Q: What does PBEsol give for a substitutional Sn impurity in Al (remark: this method missed its lab check)?
A: The one third of the trace of the isotropic elastic dipole tensor, Tr(P)/3 (positive if the defect expands the lattice) is 5.7 eV.

Q: What does rev-vdW-DF2 give for an adlayer of atomic H on Mo/N-terminated β-Mo2N(001) (1.08 nm² cell)?
A: The φ (coverage 7.4 nm⁻²) is 4.49 eV, the average Bader charge per adsorbate at a coverage of 7.4 nm⁻² is -0.40 e, the φ (coverage 11.1 nm⁻²) is 5.29 eV, the average Bader charge per adsorbate at a coverage of 11.1 nm⁻² is -0.36 e, the φ (coverage 13.0 nm⁻²) is 5.72 eV and the average Bader charge per adsorbate at a coverage of 13.0 nm⁻² is -0.34 e.

Q: What does scalar-relativistic LDA give for the Na–Zn pair (neutral atoms, isolated) (lowest state found, impact parameter b = 0, vs. Ecm) (remark: not checked against measurements)?
A: The r_min at 1 eV is 2.073 Å, the r_min at 3 eV is 1.774 Å, the r_min at 10 eV is 1.408 Å, the r_min at 30 eV is 1.122 Å, the r_min at 100 eV is 0.868 Å and the r_min at 300 eV is 0.644 Å.

Task: estimate the optB88-vdW//rev-vdW-DF2 result for C_ad on Mo(110) (remark: the same calculation in rev-vdW-DF2 missed its lab check).
Answer: formation energy relative to CH4(g) and H2(g) 0.92 eV

Q: What does LAK on r²SCAN geometries give for an O atom (bonded to 2 In and 1 Ga; 2.74 Å from the defect) at interstitial H (charge -1; as H on metal; nearest metals Ga at 1.6 Å, Ga at 2.5 Å, Ga at 2.5 Å, In at 2.9 Å and Ga at 3.2 Å) in amorphous InGaO_x (In/Ga = 1/1) (remark: such values missed their lab check; a learned potential made the glass; usually not the lowest form at this charge)?
A: The ¹⁷O NMR quadrupolar coupling parameter C_Q is 4.33 MHz.

Task: estimate the RPBE ΔSCF on r²SCAN+rVV10 geometries result for a C atom (bonded to 2 H and 2 C; C-C 1.50 to 1.52 Å) of gaseous (1,5-cyclooctadiene)(ethylcyclopentadienyl)iridium (Ir(EtCp)(cod)) (molecule in isolation) (remark: its lab check passed, but lacked some of these elements).
Answer: EB(C 1s) (E_vac = 0, calibrated to one experimental line) 290.56 eV and XPS chemical shift of C 1s vs. C bonded to 4 H in CH4(g) -0.28 eV

Task: estimate the ωB97X-D3(BJ) result for gaseous Mo(C2H4)(CO)4⁻ (doublet, anion of: tetracarbonyl(ethylene)molybdenum).
Answer: Hirshfeld partial charge on molybdenum 0.19 e, sum of Hirshfeld atomic charges over the ethylene ligand -0.28 e, minimum Hirshfeld charge on a single CO ligand -0.26 e, most positive stockholder (Hirshfeld) charge on a single carbon monoxide ligand -0.20 e, Mo Hirshfeld spin population 0.33 and Hirshfeld spin population on the ethylene ligand 0.21

Q: What does ωB97M-V without VV10//ωB97X-D3(BJ) give for gaseous Al(NCO) (name: (isocyanato)aluminium)?
A: The dipole moment μ is 2.18 D.

Q: What does HSE06 on r²SCAN+rVV10 geometries give for a free-standing (110) film of 6 cation layers cut from tetragonal (P42/nmc) Hf0.5Zr0.5O2 (indexed on a 3.6 × 3.6 × 5.2 Å cell, Hf and Zr in alternate planes, with 1 × (O replaced by 2 F) on each face per 26 Å² cell) (remark: not checked against measurements; it may have no barrier to the lower form; only metastable; the k-mesh can miss a band edge)?
A: The IP (surface with the higher vacuum level) is 9.05 eV, the IE (lower-E_vac face) is 8.98 eV, the electron affinity of the surface with the higher vacuum level is 3.59 eV, the E_vac − E_CBM on the side where the vacuum level is lower is 3.52 eV and the calculated bandgap (counting any surface states) is 5.5 eV.

Task: estimate the B3LYP-D4/C-PCM result for the second intermediate in the aqueous cleavage of the Si-Si bond of SiF3-SiH3 (a cluster model of silicon) by OH⁻ (3 further explicit waters, etchant at 1 mol/L, associative path; at this point: adduct).
Answer: Si(central)–Si(leaving) bond length 2.348 Å, internuclear separation R(Si–O) of the new bond 1.684 Å and angle between the newly formed bond and the leaving-group bond 124 degrees

Q: What does RPBE on r²SCAN geometries give for the extrinsic-type stacking fault on the (0001) plane of Re (space group P63/mmc) (remark: not checked against measurements)?
A: The planar fault energy is 337 mJ/m².

Q: What does rev-vdW-DF2//r²SCAN+rVV10 give for ZrCl4 on hydroxylated m-HfO2(-111) (2.3 terminal OH, 2.3 bridging OH, 2.3 H2O per nm²) (undissociated, 0.76 molecules/nm²) (remark: not checked against measurements; a bond of the surface opens)?
A: The energy of adsorption, negative when adsorption is favorable is -2.23 eV.

Task: estimate the optB88-vdW//rev-vdW-DF2 result for conversion of surface-bound cyclo[C(CHCH)CCHCHCH] to cyclo[C(CCH)CCHCHCH] by O adatoms, with OH* as co-product, on Ir(211) (remark: not checked against measurements).
Answer: reaction energy with each species adsorbed separately 0.01 eV

Q: What does RPBE at r²SCAN's lattice give for a native O interstitial in InGaZnO4 (space group P2/m) (Ga and Zn arranged in rows, defect of C1 symmetry in the -2 charge state) (remark: the defect has a further local mode, which wasn't calculated; may depend on the cell's size and k-points)?
A: The O–Ga bond length at the defect is 1.881 Å.

Task: estimate the HSE06 (relaxed in HSE06) + transition-state theory with r²SCAN prefactors result for an O vacancy holding one H in amorphous In-Ga oxide (In:Ga = 1:5) (mean over sites) (remark: a learned potential made the glass; not checked against measurements).
Answer: common logarithm of the jump frequency in s⁻¹ for the lowest-barrier H migration step among metal cations, charge state +1, at 100 °C -6.5, common logarithm of the jump frequency in s⁻¹ for the lowest-barrier H migration step among metal cations, charge state +1, at 250 °C -0.9 and common logarithm of the jump frequency in s⁻¹ for the lowest-barrier H migration step among metal cations, charge state +1, at 400 °C 2.2

Task: estimate the transition-state theory on rev-vdW-DF2//r²SCAN+rVV10 result for trichloro(cyclopentadienyl)hafnium adsorbed on a full inhibitor layer of aniline (bound by aniline → C6H6N* + ½ H2; 1.9 per nm²) on clean Ru(0001) surface (1.57 nm² supercell, gas pressure 10 Pa) (remark: not checked against measurements; with estimated vibrations).
Answer: log10 of the equilibrium fractional coverage by the intact molecule at 250 °C, ignoring reactions 0.0

Task: estimate the collision-limit rate theory on CCSD(T)//ωB97X-D3(BJ) result for the gas-phase protolysis ScCl3 + (CH3)2NNH2 → Sc(CH3N(CH3)NH)Cl2 + HCl (remark: the same calculation in ωB97M-V missed its lab check on rates; no saddle was found, and the real rate may be far lower; the pair may be trapped as a complex).
Answer: upper limit to log₁₀ k at 100 °C (high-pressure limit, k in cm³ molecule⁻¹ s⁻¹) -10.8, upper limit to log₁₀ k at 200 °C (high-pressure limit, k in cm³ molecule⁻¹ s⁻¹) -10.7, upper limit to log₁₀ k at 300 °C (high-pressure limit, k in cm³ molecule⁻¹ s⁻¹) -10.6 and upper limit to log₁₀ k at 400 °C (high-pressure limit, k in cm³ molecule⁻¹ s⁻¹) -10.6

Task: estimate the PBEsol result for the band of the Si-N stretch of NH2 bonded to Si (mixed with the motion of the slab's own bonds; rock of NH2 bonded to Si; one mode per cell) at the reacting site after the step N-MoF5* + N2H4 → N-MoF4(NHNH2)* + HF (earlier: MoF6 binds at N-H and loses F as HF; one surface proton had also moved) on (0001) surface of β-Si3N4 bearing 6.0 NH2 and 6.0 NH per square nanometer (1.5 nm² supercell) (remark: not checked against measurements; the product may have lower forms; rough, from few k-points).
Answer: IR intensity per cell summed over both in-plane directions 120 km/mol

Q: What does r²SCAN+rVV10 with HSE06 band edges give for La on Hf's site in 1T-HfS2 (space group P-3m1) (with chemical potentials relative to the elements of 0 eV for La and 0 eV for Hf) (remark: not converged with the cell's size; not checked against measurements)?
A: The E_form at the VBM (q = +3) is 0.98 eV.

Task: estimate the r²SCAN+rVV10//rev-vdW-DF2 result for HCO on the (111) surface of rhodium precovered with 4.0 CHC species per nm² (1.01 nm² surface supercell) (remark: the same calculation in rev-vdW-DF2 missed its lab check on clean surfaces; the surface itself rearranges; the layer rearranges into a lower form than its reference; the slab's lower magnetic state isn't used).
Answer: formation energy E_f with respect to gaseous CH4, H2O and H2 1.42 eV

Task: estimate the PBE0-D3(BJ)//ωB97X-D3(BJ) result for gaseous AlCl(NiPr2) (name: chloro(diisopropylamido)aluminium) (remark: not checked against measurements).
Answer: vertical ionization potential 7.83 eV, IE_ad 6.22 eV, vertical first electron affinity 1.12 eV, EA (adiabatic) 1.62 eV and anion vertical electron detachment energy (VEDE) 2.07 eV

Q: What does r2SCAN give for V_O + 2 H near the a-Al2O3/a-InGaZnO4 interface (0.2 Å into the a-InGaZnO4 from interface 1) (remark: one site in one model; a lower structure may be missing; the passivant doesn't stay bonded at the defect; an unsure charge correction; its depth differs with its charge; not checked against measurements)?
A: The defect passivation energy, H2 molecule reference, mid-gap Fermi level of amorphous InGaZnO4 (negative = energy released) is -2.26 eV.

Q: What does r²SCAN+rVV10 give for the reaction SnH4(g) → SnH3* + H* (dissociative adsorption) at two neighbouring top atoms (bare Si and bare Si) on otherwise H-covered Si(111) (1.15 nm² cell) (remark: this method missed its lab check on barriers; no saddle was found)?
A: The activation barrier from the start of the path is 0.00 eV.

Task: estimate the LC-ωPBE-D3(BJ)/SMD//B3LYP-D4 result for HF-mediated Si–Ge bond scission in the SiGe model cluster Si(GeH3)F2-GeH3 in water (explicit solvation by 3 further H2O, 1 mol dm⁻³ etchant, associative mechanism as an alternative to the lowest route found) (remark: this method missed its lab check; ωB97M-V's barriers for Ge and SiGe are far above those from measured etch rates).
Answer: Gibbs free energy barrier at 25 °C (largest rise from the reactants or any preceding minimum) 83.5 kJ/mol

Q: What does r2SCAN give for an O atom (bonded to 4 Zn; 3.62 Å from the defect) at interstitial H (charge +1; as a hydroxyl; nearest metals Zn at 2.4 Å, Zn at 2.5 Å, Zn at 2.5 Å, Zn at 2.5 Å and In at 2.6 Å) in amorphous InZnO_x (In/Zn = 1/3) (remark: not checked against measurements; a learned potential made the glass; without the cell's charged background, about 0.2 eV higher per unit of positive charge; with the core hole its sign may differ)?
A: The initial-state oxygen 1s core-electron binding energy minus its mean value in the film without defects is 0.15 eV and the change in the atom's initial-state O 1s binding energy on introducing the defect is -0.03 eV.

Task: estimate the PBEsol on HSE06 geometries result for the model's 4 Hf atoms bonded to eight O in the amorphous HfO2 in a stack of amorphous HfO2 on amorphous In3GaZn2O8 (remark: atoms' shifts narrowly missed their lab check; one small model of the interface; the frozen core made Hf's shifts 21% too large in test molecules).
Answer: mean initial-state Hf 4f core-level shift (CLS), referenced to the average BE inside the a-HfO2 -0.01 eV, lowest initial-state Hf 4f BE shift with respect to the average line position inside the a-HfO2 -0.38 eV and maximum initial-state Hf 4f binding energy minus the corresponding average inside the amorphous HfO2 0.48 eV

Task: estimate the r²SCAN+rVV10 result for a lone Mo ad-atom on Hf(0001) (remark: this method missed its lab check on barriers; functionals disagree on its spin; the slab's magnetism may be an artefact).
Answer: surface migration energy by the hopping mechanism, easiest direction 0.069 eV

Task: estimate the r²SCAN-D4//ωB97X-D3(BJ) result for the gas-phase dissociative electron attachment e⁻ + PH2(SiMe3) → PH(SiMe3)⁻ + H (remark: not checked against measurements).
Answer: thermodynamic threshold energy at 0 K 1.78 eV

Task: estimate the r²SCAN+rVV10 result for a free-standing (0001) film of 10 cation layers cut from wurtzite (P63mc) AlN (2×2 cell, with 3 × (OH⁻ added on the positive face and H⁺ added on the negative face) per 33 Å² cell) (remark: not checked against measurements).
Answer: distance between cation planes 7 and 8, counting from the positively polarised side 2.495 Å, distance between cation planes 8 and 9, counting from the positively polarised side 2.495 Å and distance between cation planes 9 and 10, counting from the positively polarised side 2.499 Å

Q: What does r2SCAN give for C on O's site next to Ga on Al's site in α-Al2O3 (space group R-3c) (charge -2, C1 symmetry, local vibrational mode: the 2nd highest of 2) (remark: its lab check passed, but had no case like this; the structure may be metastable in r2SCAN; may lie within the host's longitudinal optical band)?
A: The harmonic vibrational frequency is 912 cm^-1 and the ω_harm (¹²C → ¹³C at the defect's C) is 888 cm^-1.

Q: What does scalar-relativistic LDA give for the C–Hg pair (neutral atoms, isolated) (energies in the center-of-mass system, classical scattering by the repulsive branch of the lowest state identified) (remark: not checked against measurements)?
A: The momentum-transport cross section for collisions at 100 eV is 2.81 Å², the momentum-transport cross section for collisions at 300 eV is 1.69 Å², the momentum-transport cross section for collisions at 1000 eV is 0.853 Å² and the momentum-transport cross section for collisions at 3000 eV is 0.396 Å².

Q: What does PBEsol + Landauer transport give for Al at the grain boundary of a Σ3 (112)[1-10] symmetric tilt bicrystal of fcc Cu (substitutional solute on the Cu site, 3.19 atoms nm⁻²) (remark: the same calculation in r2SCAN missed its lab check on pure metals' clean boundaries; may not be converged)?
A: The change in specific resistance relative to the clean grain boundary is 0.069 fΩ m², the RA is 0.173 fΩ m², the mean reflection coefficient for electrons is 16.3 % and the areal Landauer conductance is 0.9438 ×10¹⁵ S/m².